rhombohedral InCmO<sub>3</sub> (R3c, rhombohedral) by r²SCAN → largest local moment 6.37 Bohr magnetons, magnetization 0.00 T, energy change from FM to the most stable non-FM ordering -5 meV per magnetic atom
LuNbO3 (P63/mcm) by r²SCAN → largest local moment 0.24 Bohr magnetons, magnetization 0.00 T, energy change from FM to the most stable non-FM ordering -32 meV per magnetic atom
SrCo2P2 (I4/mmm) by PBEsol (remark: the magnetic order is undecided) → largest local moment 0.33 Bohr magnetons, magnetization 0.00 T, magnitude of the spin polarization at the Fermi level 0.00 %, energy change from FM to the most stable non-FM ordering -1 meV per magnetic atom
Eu2Y2Se5 (P21/c) by r²SCAN (remark: the magnetic order is undecided) → largest local moment 6.84 Bohr magnetons, magnetization 0.61 T, magnitude of the spin polarization at the Fermi level 99 %, energy change from FM to the most stable non-FM ordering 1 meV per magnetic atom
triclinic ZrCu<sub>4</sub>O<sub>4</sub> (P1, triclinic) by r²SCAN → largest local moment 0.60 Bohr magnetons, magnetization 0.00 T, magnitude of the spin polarization at the Fermi level 0.00 %, energy change from FM to the most stable non-FM ordering -43 meV per magnetic atom
monoclinic Sc<sub>2</sub>SbTe<sub>5</sub> (P2/m, monoclinic) by r²SCAN+rVV10 → largest local moment 0.32 Bohr magnetons, magnetization 0.00 T
orthorhombic NiCrC (Pmc2<sub>1</sub>, orthorhombic) by r²SCAN → largest local moment 1.52 Bohr magnetons, magnetization 0.00 T, magnitude of the spin polarization at the Fermi level 0.00 %, energy change from FM to the most stable non-FM ordering -100 meV per magnetic atom
hexagonal AlCr<sub>5</sub>C<sub>4</sub> (P6<sub>3</sub>/mmc, hexagonal) by r²SCAN (remark: the magnetic order is undecided) → largest local moment 1.93 Bohr magnetons, magnetization 0.23 T, magnitude of the spin polarization at the Fermi level 22 %, energy change from FM to the most stable non-FM ordering -54 meV per magnetic atom
FeGa2AlN4 (P21) by r²SCAN → largest local moment 3.50 Bohr magnetons, magnetization 0.00 T, energy change from FM to the most stable non-FM ordering -247.4 meV per magnetic atom
AgRuTaO5 (Pbam) by r²SCAN → largest local moment 1.04 Bohr magnetons, magnetization 0.00 T, energy change from FM to the most stable non-FM ordering -76 meV per magnetic atom
Y4O5 (C2/m) by r²SCAN+rVV10 (remark: the magnetic order is undecided) → largest local moment 0.31 Bohr magnetons, magnetization 0.03 T, magnitude of the spin polarization at the Fermi level 6 %
HfTi (Pm-3m) by PBEsol → largest local moment 0.82 Bohr magnetons, magnetization 0.00 T, magnitude of the spin polarization at the Fermi level 0.00 %, energy change from FM to the most stable non-FM ordering -9 meV per magnetic atom
Mn2Ni6GaGe (R-3m) by revTPSS → largest local moment 2.70 Bohr magnetons, magnetization 0.18 T, magnitude of the spin polarization at the Fermi level 11 %
monoclinic Co<sub>3</sub>AsP (P2<sub>1</sub>/m, monoclinic) by r²SCAN+rVV10 → largest local moment 0.40 Bohr magnetons, magnetization 0.03 T, magnitude of the spin polarization at the Fermi level 15 %
cubic Re<sub>4</sub>Cu<sub>3</sub>CaO<sub>12</sub> (Im-3, cubic) by r²SCAN+U → largest local moment 1.06 Bohr magnetons, magnetization 0.00 T, energy change from FM to the most stable non-FM ordering -152 meV per magnetic atom
CoNi7 (P-6m2) by r²SCAN → largest local moment 2.07 Bohr magnetons, magnetization 0.98 T, magnitude of the spin polarization at the Fermi level 81 %, energy change from FM to the most stable non-FM ordering 54 meV per magnetic atom
monoclinic CrVGe<sub>2</sub> (P2<sub>1</sub>, monoclinic) by r²SCAN → largest local moment 2.75 Bohr magnetons, magnetization 0.00 T, magnitude of the spin polarization at the Fermi level 0.00 %
MnNb2O3 (P4/mmm) by SCAN → largest local moment 3.16 Bohr magnetons, magnetization 0.00 T, magnitude of the spin polarization at the Fermi level 0.00 %, energy change from FM to the most stable non-FM ordering -13 meV per magnetic atom
monoclinic CrSc<sub>2</sub>ZnO<sub>6</sub> (C2/c, monoclinic) by r²SCAN+U (remark: the magnetic order is undecided) → largest local moment 1.68 Bohr magnetons, magnetization 0.18 T, energy change from FM to the most stable non-FM ordering 0.0 meV per magnetic atom
Fe7Ir2 (P-3m1) by r²SCAN → largest local moment 3.06 Bohr magnetons, magnetization 2.22 T, magnitude of the spin polarization at the Fermi level 3 %, energy change from FM to the most stable non-FM ordering 131 meV per magnetic atom
cubic IrFe (Pm-3m, cubic) by r²SCAN → largest local moment 3.35 Bohr magnetons, magnetization 0.00 T, magnitude of the spin polarization at the Fermi level 0.00 %, energy change from FM to the most stable non-FM ordering -137.8 meV per magnetic atom
orthorhombic RuTlO<sub>4</sub> (Imma, orthorhombic) by r²SCAN → largest local moment 1.41 Bohr magnetons, magnetization 0.00 T, energy change from FM to the most stable non-FM ordering -56 meV per magnetic atom
monoclinic CrY<sub>6</sub>Ge (P2<sub>1</sub>/m, monoclinic) by r²SCAN → largest local moment 3.92 Bohr magnetons, magnetization 0.00 T, magnitude of the spin polarization at the Fermi level 0.00 %, energy change from FM to the most stable non-FM ordering -14.5 meV per magnetic atom
monoclinic TaFeO<sub>4</sub> (Cm, monoclinic) by r²SCAN → largest local moment 3.66 Bohr magnetons, magnetization 0.00 T, energy change from FM to the most stable non-FM ordering -319 meV per magnetic atom; vs lab value: TaFeO4 (P42/mnm): ordered moment = 2.96 μB (for Fe, 77 K)